{"formula": "Ca-doped InP (F-43m, 6.1×10²⁰ cm⁻³, 3.12% of In sites substituted)", "case": "neutral dopants in a periodic supercell, lattice constants fixed at the undoped r2SCAN+rVV10 values, without SOC", "xc": "TASK on r2SCAN geometries", "remark": "the same calculation in HSE06 missed its lab check", "theoretical change in the band gap on doping (between the host-like band edges) [eV]": 0.048}
{"formula": "AlN (P63mc) with Si on 2.78% of the Al sites (1.3×10²¹ cm⁻³)", "case": "periodic array of neutral dopants, at the undoped r2SCAN lattice, site symmetry m, no spin-orbit coupling", "xc": "HSE06 on r2SCAN geometries", "remark": "not checked against measurements; another form is close in energy, and other methods may prefer it; other states lie between the host-like edges", "theoretical change in the band gap on doping (between the host-like band edges) [eV]": 0.011, "theoretical gap between the doped cell's filled and empty bands (at the sampled k-points) [eV]": 0.908}